First-principles data

| Formula | Case | Functional | Remark | Result |
|---|---|---|---|---|
| amorphous indium gallium zinc oxide with an atomic ratio of In:Ga:Zn = 2:1:1 | O atom (bonded to 1 In, 1 Ga and 1 Zn; 2.98 Å from the defect) at an O vacancy holding one H (charge -1; as H on metal; the missing O was bonded to 2 In and 2 Zn; nearest metals Zn at 1.5 Å, In at 2.1 Å, In at 2.2 Å, Zn at 2.4 Å and In at 3.4 Å) | r2SCAN | such values missed their lab check; a learned potential made the glass; it may ionize in a larger cell; metals trap two of the electrons, and in HSE06 such forms are almost never as stable as charge +1 | ¹⁷O QCC (C_Q) 5.38 MHz; EFG asymmetry parameter η 0.32 |
| low-density amorphous InGaZnO₄ (5.53 g/cm³) | O atom (bonded to 1 In, 1 Ga and 1 Zn at 1.85 to 2.10 Å), non-defective cell, melt-quench realization 3 | r²SCAN with semicore states | such values missed their lab check; a learned potential made the glass | ¹⁷O QCC (C_Q) 5.54 MHz |
| amorphous indium gallium zinc oxide with an atomic ratio of In:Ga:Zn = 2:1:2 | O atom (bonded to 3 In and 1 Zn; 3.01 Å from the defect) at interstitial H (charge +1; as a hydroxyl; nearest metals In at 2.6 Å, Zn at 2.7 Å, In at 2.7 Å, In at 2.7 Å and In at 2.8 Å) | LAK on r²SCAN geometries | such values missed their lab check; a learned potential made the glass | ¹⁷O QCC (C_Q) -2.13 MHz |
| amorphous indium gallium zinc oxide with an atomic ratio of In:Ga:Zn = 1:1:2 | O atom (bonded to 4 Zn; 3.04 Å from the defect) at an O vacancy holding one H (charge +1; as H on metal; the missing O was bonded to 2 In and 2 Zn; nearest metals Zn at 1.8 Å, In at 2.1 Å, In at 2.3 Å, Zn at 2.5 Å and In at 3.1 Å) | LAK on r²SCAN geometries | such values missed their lab check; a learned potential made the glass | ¹⁷O QCC (C_Q) -1.99 MHz |
| amorphous In-Ga-Zn oxide (In:Ga:Zn = 4:1:1) | O atom (bonded to 4 In at 2.06 to 2.27 Å), defect-free, quenched sample 2 | r²SCAN with semicore states | such values missed their lab check; a learned potential made the glass | ¹⁷O QCC (C_Q) -1.88 MHz |
| amorphous In-Ga-O with In:Ga = 1:5 | O atom (bonded to 1 In and 2 Ga; 3.16 Å from the defect) at interstitial H (charge -1; as a hydroxyl; nearest metals Ga at 2.4 Å, Ga at 2.4 Å, In at 2.5 Å, In at 2.6 Å and Ga at 3.0 Å) | HSE06 on r²SCAN geometries | such values missed their lab check; a learned potential made the glass; metals trap two of the electrons, and in HSE06 such forms are almost never as stable as charge +1 | ¹⁷O QCC (C_Q) 3.13 MHz |
| amorphous In-Zn-O with In:Zn = 2:1 | O atom (bonded to 4 In at 2.14 to 2.33 Å), non-defective cell, melt-quench realization 2 | r2SCAN | such values missed their lab check; a learned potential made the glass | ¹⁷O QCC (C_Q) 1.29 MHz; EFG asymmetry parameter η 0.86 |
| amorphous indium gallium zinc oxide with an atomic ratio of In:Ga:Zn = 1:1:4 | O atom (bonded to 1 In, 2 Ga and 1 Zn; 2.76 Å from the defect) at an O vacancy (charge 0; the missing O was bonded to 1 Ga and 3 Zn; nearest metals Zn at 1.5 Å, Ga at 1.6 Å, Zn at 2.2 Å, Zn at 2.6 Å and Zn at 2.8 Å) | r2SCAN | such values missed their lab check; a learned potential made the glass; includes a lasting rearrangement of the glass | ¹⁷O QCC (C_Q) -1.07 MHz; EFG asymmetry parameter η 0.48 |
| amorphous indium gallium zinc oxide with an atomic ratio of In:Ga:Zn = 1:2:1 | O atom (bonded to 2 In and 2 Zn; 2.48 Å from the defect) at interstitial H (charge -1; as H on metal; nearest metals Zn at 1.8 Å, In at 1.9 Å, Zn at 2.8 Å, Ga at 3.0 Å and Zn at 3.2 Å) | r2SCAN | such values missed their lab check; a learned potential made the glass; usually not the lowest form at this charge; includes a lasting rearrangement of the glass | ¹⁷O QCC (C_Q) -1.84 MHz; EFG asymmetry parameter η 0.69 |
| amorphous indium gallium zinc oxide with an atomic ratio of In:Ga:Zn = 5:1:3 | O atom (bonded to 3 In and 1 Ga at 1.86 to 2.46 Å), non-defective cell, melt-quench realization 4 | HSE06 on r²SCAN geometries | such values missed their lab check; a learned potential made the glass | ¹⁷O QCC (C_Q) 3.29 MHz |
| amorphous indium gallium zinc oxide with an atomic ratio of In:Ga:Zn = 1:3:2 | O atom (of a hydroxyl; neighbours Ga at 2.05 Å (which has 5 O), Zn at 2.09 Å (4 O), Zn at 2.30 Å (5 O); H at 0.971 Å; 0.97 Å from the defect) at interstitial H (charge -1; as a hydroxyl; nearest metals Zn at 2.4 Å, Zn at 2.5 Å, Ga at 2.5 Å, Zn at 2.8 Å and In at 3.1 Å) | LAK on r²SCAN geometries | such values missed their lab check; a learned potential made the glass; metals trap two of the electrons, and in HSE06 such forms are almost never as stable as charge +1; includes a lasting rearrangement of the glass | ¹⁷O QCC (C_Q) -6.30 MHz; EFG asymmetry parameter η 0.24 |
| amorphous In-Ga-Zn oxide (In:Ga:Zn = 3:1:2) | O atom (bonded to 2 In and 2 Zn; 2.81 Å from the defect) at an O vacancy holding two H (charge 0; as two H on metals; the missing O was bonded to 1 In, 1 Ga and 2 Zn; nearest metals Zn at 1.9 Å, Ga at 1.9 Å, Zn at 2.2 Å, In at 2.8 Å and Ga at 3.4 Å) | HSE06 on r²SCAN geometries | such values missed their lab check; a learned potential made the glass | ¹⁷O QCC (C_Q) -1.31 MHz |
| amorphous In-Ga-O with In:Ga = 3:1 | O atom (bonded to 3 In and 1 Ga; 2.61 Å from the defect) at an O vacancy holding one H (charge +1; as H on metal; the missing O was bonded to 1 In and 2 Ga; nearest metals Ga at 2.1 Å, In at 2.3 Å, Ga at 2.7 Å, Ga at 3.3 Å and In at 3.5 Å) | LAK on r²SCAN geometries | such values missed their lab check; a learned potential made the glass | ¹⁷O QCC (C_Q) 2.93 MHz |
| amorphous In-Ga oxide (In:Ga = 2:1) | O atom (bonded to 2 In and 1 Ga; 2.95 Å from the defect) at an O vacancy holding two H (charge 0; as two H on metals; the missing O was bonded to 3 In and 1 Ga; nearest metals Ga at 1.9 Å, In at 2.2 Å, In at 2.3 Å, In at 2.5 Å and In at 3.4 Å) | HSE06 on r²SCAN geometries | such values missed their lab check; a learned potential made the glass | ¹⁷O QCC (C_Q) 5.43 MHz |
| amorphous indium gallium zinc oxide with an atomic ratio of In:Ga:Zn = 3:2:1 | O atom (bonded to 1 In, 1 Ga and 1 Zn; 3.78 Å from the defect) at an O vacancy (charge 0; the missing O was bonded to 2 In and 1 Zn; nearest metals In at 1.6 Å, In at 2.3 Å, Ga at 2.8 Å, Zn at 2.9 Å and Ga at 3.4 Å) | r2SCAN | such values missed their lab check; a learned potential made the glass | ¹⁷O QCC (C_Q) -3.49 MHz; EFG asymmetry parameter η 0.59 |
| amorphous indium gallium zinc oxide with an atomic ratio of In:Ga:Zn = 10:1:1 | O atom (bonded to 3 In; 3.34 Å from the defect) at interstitial H (charge -1; as a hydroxyl; nearest metals In at 2.6 Å, Zn at 2.6 Å, In at 2.7 Å, In at 2.8 Å and Zn at 2.9 Å) | HSE06 on r²SCAN geometries | such values missed their lab check; a learned potential made the glass; it may ionize in a larger cell; metals trap two of the electrons, and in HSE06 such forms are almost never as stable as charge +1 | ¹⁷O QCC (C_Q) 4.54 MHz |